Calculated properties

When GaP(100) covered by ScAs(100) is calculated with r2SCAN+rVV10, the shortest distance across the interface is 2.71 angstrom and the interface dipole Δ is -0.497 eV. We ran a dielectric-dependent hybrid+SOC on a β-Ga$_{2}$O$_{3}$/β-Al$_{0.25}$In$_{0.5}$Ga$_{1.25}$O$_{3}$ heterostructure, pseudomorphic on β-Ga$_{2}$O$_{3}$(010) (remark: this method failed a lab check: barrier for holes) and found that its valence band offset E$_{v}$(β-Ga$_{2}$O$_{3}$) − E$_{v}$(β-Al$_{0.25}$In$_{0.5}$Ga$_{1.25}$O$_{3}$) is -0.153 eV.